Crystal & Symmetry & System & Functional & Result \\
\hline
Ru10Ir17 & #216 & - & r²SCAN & E_f -0.01 eV atom⁻¹ \\
BiSc4IrSb4I30 & #1 & - & r2SCAN+D3 & net spin moment 0.00 μ_B/atom \\
Cs2Mg5(BF4)12 & #2 & - & r²SCAN & incompressibility 5 GPa \\
B1 cesium fluoride (100) & - & against: Si & band alignment (HSE06, as a correction to r2SCAN+rVV10) & HSE06 conduction band offset at the most stable surface relative to Si 4.86 eV; HSE06 hole injection barrier from silicon at the most stable surface 1.38 eV; minimum band offset relative to silicon (HSE06) 1.38 eV \\
VBO4 & #218 & - & r2SCAN+U & incompressibility 14 GPa \\
Be2SiC2 & P63cm & - & r²SCAN & net spin moment 0.00 μ_B/atom \\
CsBOTe & #167 & - & HSE & calculated Eg (direct) 3.62 eV; calculated band gap with SOC 3.56 eV \\
CaHfN2 & #166 & neutral N vacancy (V(N)) & r²SCAN & change in net magnetic moment per vacancy 0.00 μ_B \\
Cd2Al2C (0001) & #166 & - & r²SCAN & surface energy 0.86 J m-2 \\
InGa2AlO6 & C2/m & - & GGA-PBEsol & incompressibility 142 GPa \\
La3InSe6 & #36 & - & r2SCAN+rVV10 & ionisation energy of a hydrogen-like donor 101.9 meV; hydrogenic donor radius 5.3 angstrom; static relative permittivity εr screening a point charge 13.6 \\
ZrZnGa22As24 & #1 & - & r²SCAN & average volume per atom 23.0 Å³/atom \\
SrCa4O4(O2) & #139 & - & r²SCAN & net spin moment 0.00 μ_B/atom \\
La5Y3O12 & #24 & O vacancy (V(O)) & the study of a defect (r2SCAN, against HSE06's band edges) & O vacancy formation energy under O-poor conditions with the Fermi level at mid-gap -1.71 eV \\
ordered Tl4Al2SiTe1.5S5.5 & #1 & - & r2SCAN+rVV10 & calculated electronic band gap 1.45 eV \\
ordered Sr0.75Ca0.25O & #221 & - & r2SCAN+rVV10 & net spin moment 0.00 μ_B/atom \\